Computed values

We ran harmonic transition-state theory on r2SCAN+rVV10//rev-vdW-DF2 on the reaction C2H2* → 2 CH* on Al/Cu-terminated θ-CuAl2(101) (remark: the same calculation in rev-vdW-DF2 missed its lab check on barriers; the saddle has no imaginary mode on a rigid slab) and found that its log10 of the forward rate constant in s⁻¹ (200 °C) is -4.5, its log10 of the forward rate constant in s⁻¹ (300 °C) is -1.5, its log10 of the forward rate constant in s⁻¹ (400 °C) is 0.7, its log10 of the backward rate constant in s⁻¹ (300 °C, per site at unit coverages) is 4.9 and its log10 of the reaction probability per collision from the gas (300 °C) is -0.1.
When the reaction HI* → H* + I* on Rh(111) precovered with 2.5 Me-amd per nm² (1.57 nm² cell, Me-amd: N,N'-dimethylacetamidinate) is calculated with harmonic transition-state theory on r2SCAN+rVV10//rev-vdW-DF2 (remark: the same calculation in rev-vdW-DF2 missed its lab check on clean surfaces' barriers; the saddle is mainly another motion than the bond's breaking; the slab's lower magnetic state isn't used), the log10 of the forward rate constant in s⁻¹ (200 °C) is 12.4, the log10 of the forward rate constant in s⁻¹ (300 °C) is 12.4, the log10 of the forward rate constant in s⁻¹ (400 °C) is 12.5 and the log10 of the backward rate constant in s⁻¹ (300 °C, per site at unit coverages) is -6.7.
When the reaction AlCpI2* → AlI2* + (Cp)* on Al/Cu-terminated η2-CuAl(001) (axes b < c < a) is calculated with harmonic transition-state theory on RPBE//rev-vdW-DF2 (remark: an adsorbate's ring lies on the surface, and has nearly left its metal), the log10 of the forward rate constant in s⁻¹ (200 °C) is 2.3, the log10 of the forward rate constant in s⁻¹ (300 °C) is 4.2 and the log10 of the forward rate constant in s⁻¹ (400 °C) is 5.6.
We ran harmonic transition-state theory on optB88-vdW//rev-vdW-DF2 on the reaction Ni(CH2CHCH2)(Cp)* → Ni(Cp)* + CH2CHCH2* on Ni/Si-terminated NiSi(111) precovered with 1.9 (Cp) per nm² (1.54 nm² of surface per periodic cell) (remark: the same calculation in rev-vdW-DF2 missed its lab check on clean surfaces' barriers; DFT didn't follow the whole path; may be too fast, as any rise to the separated fragments isn't counted) and found that its log10 of the forward rate constant in s⁻¹ (200 °C) is 11.9, its log10 of the forward rate constant in s⁻¹ (300 °C) is 12.1, its log10 of the forward rate constant in s⁻¹ (400 °C) is 12.3 and its log10 of the reaction probability per collision from the gas (300 °C, if the layer doesn't block it) is 0.0.